DFT results

* FeBr3 (R-3): r2SCAN+U+rVV10 layer net moment 5 μB per formula unit, layer thickness between outermost nuclei 2.94 Å, layer strain when freed 0.2 %, layer spacing in the crystal 6.14 Å, shortest contact between layers 3.82 Å
* monoclinic FePdBr6 (C2/m): r2SCAN+U+rVV10 layer net moment 4 μB per formula unit, layer thickness between outermost nuclei 3.48 Å, layer spacing in the crystal 5.49 Å, shortest contact between layers 3.74 Å
* Ni(PF6)2 (P-1): r2SCAN+U+rVV10 layer net moment 2 μB per formula unit, layer thickness between outermost nuclei 6.51 Å, layer spacing in the crystal 7.76 Å, shortest contact between layers 2.81 Å
* tetragonal Cu2VS4 (P-42m): r2SCAN+rVV10 layer net moment 0.95 μB per formula unit, layer thickness between outermost nuclei 2.46 Å, layer strain when freed 0.0 %, layer spacing in the crystal 4.96 Å, shortest contact between layers 3.56 Å
* Hf3VTe8 (R-3m): r2SCAN+rVV10 layer net moment 1.92 μB per formula unit, layer thickness between outermost nuclei 3.60 Å, layer strain when freed 0.0 %, layer spacing in the crystal 7.01 Å, shortest contact between layers 4.10 Å
* trigonal Mn2IrTe6 (P-31m): r2SCAN+rVV10 layer net moment 5.66 μB per formula unit, layer thickness between outermost nuclei 3.10 Å, layer strain when freed -4.8 %, layer spacing in the crystal 5.69 Å, shortest contact between layers 3.63 Å
* Cu2NpI6 (C2/m): r2SCAN+rVV10 layer net moment 3.16 μB per formula unit, layer thickness between outermost nuclei 4.09 Å, layer spacing in the crystal 6.76 Å, shortest contact between layers 4.16 Å
* monoclinic U2HfS6 (C2/m): r2SCAN+rVV10 layer net moment 4 μB per formula unit, layer thickness between outermost nuclei 2.82 Å, layer spacing in the crystal 5.82 Å, shortest contact between layers 3.71 Å
* Ti2VSe6 (C2/m): r2SCAN+rVV10 layer net moment 1.41 μB per formula unit, layer thickness between outermost nuclei 3.11 Å, layer strain when freed 0.0 %, layer spacing in the crystal 6.31 Å, shortest contact between layers 3.79 Å
* triclinic C10H16CaCuO10 (P-1): r2SCAN+rVV10 layer net moment 1 μB per formula unit, layer thickness between outermost nuclei 8.97 Å, layer spacing in the crystal 7.87 Å, shortest contact between layers 2.02 Å
* trigonal SrLaIr (P3m1): r2SCAN+rVV10 layer net moment 0.34 μB per formula unit, layer thickness between outermost nuclei 3.07 Å, layer strain when freed 0.6 %, layer spacing in the crystal 6.90 Å, shortest contact between layers 4.47 Å
* triclinic MgCr2F12 (P-1): r2SCAN+U+rVV10 layer net moment 2 μB per formula unit, layer thickness between outermost nuclei 7.03 Å, layer spacing in the crystal 7.98 Å, shortest contact between layers 2.73 Å